Computed values

Chevrel-phase Mo3Se4, boron on the selenium site (3-fold site), site fraction 1/16
functional: r2SCAN
calculated gap between filled and empty levels: 0.000 eV

Gd2O3 (gadolinium sesquioxide) in Ia-3, vanadium on the gadolinium site (site 2 of 2), site fraction 1/16
functional: r²SCAN0
calculated gap between filled and empty levels: 4.892 eV
net spin moment of the cell: 107 μB
largest spin moment on one atom: 6.889 μB

La3BiO7 in Cmcm, calcium on the lanthanum site (7-fold site), site fraction 1/12
functional: r²SCAN+D3(BJ)
calculated gap between filled and empty levels: 0.503 eV

NaCl-type stannous telluride, rhenium on the tin site, site fraction 1/16
functional: PBEsol
calculated gap between filled and empty levels: 0.000 eV

Ga7P2As2Sb3 in Cm, neutral gallium antisite on the antimony site (site 2 of 3), supercell of 28 atoms
functional: HSE06
calculated gap between filled and empty levels: 0.000 eV

ordered Si0.5Ge0.3Sn0.2 in Cm, neutral vacancy on the tin sublattice (next to 4 Ge), supercell of 30 atoms
functional: PBEsol
calculated gap between filled and empty levels: 0.000 eV

thenardite-type cadmium orthosilicate, neutral vacancy on the silicon sublattice, supercell of 28 atoms
functional: HSE06
calculated gap between filled and empty levels: 0.913 eV
net spin moment of the cell: 4 μB
largest spin moment on one atom: 0.944 μB

rock-salt indium mononitride in Fm-3m, fluorine on the nitrogen site, F doping level: 25%
functional: HSE06
calculated gap between filled and empty levels: 0.000 eV

ordered Sn0.125Ge0.25Si0.625 in P1
functional: PBEsol
calculated gap between filled and empty levels: 0.000 eV

Al2SiTe in I-42d, germanium on the aluminum site, site fraction 1/16
functional: TASK
calculated gap between filled and empty levels: 0.000 eV

Y8S7 in I4/mmm, neutral vacancy on the yttrium sublattice (site 1 of 3), supercell of 30 atoms
functional: HSE06
calculated gap between filled and empty levels: 0.000 eV

Sb2Se2Te in R3m, Si substituting for Te, 1 in 7
functional: r²SCAN+D3(BJ)
calculated gap between filled and empty levels: 0.088 eV

stannite Cu2ZnGeS4 in I-42m, Fe substituting for Cu, 1 in 10
functional: HISS
calculated gap between filled and empty levels: 1.579 eV
net spin moment of the cell: 3 μB
largest spin moment on one atom: 2.719 μB

fergusonite gadolinium orthoniobate, europium on the gadolinium site, site fraction 1/4
functional: HSE06
calculated gap between filled and empty levels: 3.562 eV
net spin moment of the cell: 27 μB
largest spin moment on one atom: 6.940 μB

Ga2Al5SiP2Sb6 in Cm, middle dopant–dopant configuration
functional: LDA
calculated gap between filled and empty levels: 0.000 eV

Chevrel phase CeMo6S8, niobium on the molybdenum site, site fraction 1/12
functional: r2SCAN
calculated gap between filled and empty levels: 0.000 eV

Mg2SiO4 (dimagnesium silicate) in Cmc21, cobalt on the magnesium site (6-fold site), Co doping level: 5%
functional: SOGGA11
calculated gap between filled and empty levels: 0.272 eV

LiCa2NSe in P4/mmm, germanium on the nitrogen site, site fraction 1/8
functional: GAM
calculated gap between filled and empty levels: 0.000 eV

chalcopyrite zinc tin diphosphide, tungsten on the tin site, site fraction 1/8
functional: LDA
remark: doubtful: the moment doesn't fit the electron count, so bands are partly filled on this k-mesh
calculated gap between filled and empty levels: 0.000 eV

SrAl2Te4 in I422, neutral vacancy on the aluminum sublattice, supercell of 28 atoms
functional: CAM-B3LYP
calculated gap between filled and empty levels: 2.223 eV
net spin moment of the cell: 1 μB
largest spin moment on one atom: 0.318 μB

Ag2ZnSnS2Te2 in Fmm2, neutral silver antisite on the tellurium site, supercell of 32 atoms
functional: r2SCAN
calculated gap between filled and empty levels: 0.000 eV

two-layer pseudowollastonite (monocalcium silicate), gold on the silicon site (site 2 of 2), site fraction 1/6
functional: DD-r²SCANH
calculated gap between filled and empty levels: 3.864 eV
net spin moment of the cell: 1 μB
largest spin moment on one atom: 0.588 μB

metacinnabar (mercury(II) sulfide), silicon on the mercury site, site fraction 1/27
functional: PBEsol
calculated gap between filled and empty levels: 0.000 eV

NaBaCoH6 in F-43m, yttrium on the barium site, site fraction 1/4
functional: DD-r²SCANH
calculated gap between filled and empty levels: 0.000 eV